DFT results

When La<sub>2</sub>O<sub>5</sub>Zr (#62) is calculated with DFT (r2SCAN), the volume is 16.5 Å³ per atom.
When Co<sub>7</sub>Ge<sub>6</sub>Zr<sub>4</sub> (#229) is calculated with DFT (r2SCAN), the formation energy is -0.54 eV per atom.